| Formula | Method | Remark | Reaction threshold energy from thermochemistry at 0 K [eV] |
|---|---|---|---|
| Cl⁻ formation from gas-phase RuCl by electron attachment with loss of atomic Ru | CCSD(T)//ωB97X-D3(BJ) | not checked against measurements; includes a large, rough spin-orbit shift; an atom's spin-orbit lowering may be too small | 0.12 |